Simulation summary

polar Pca21 HfO$_2$ containing 6.25 Y atoms per 100 cation sites and 1.56 compensating vacancies per 100 O sites (dopants successively filling adjacent cation sheets normal to [001]), stress-free, Hf30Y2O63 cell, uniform polarization reversal with the polar and spacer layers swapping roles / DFT (LDA) (remark: not checked against measurements) / energy of the switched state relative to the initial state, with the dopant sites unchanged: 14.1 meV per formula unit / switched charge density along c divided by two (P$_s$): 52.1 μC cm⁻²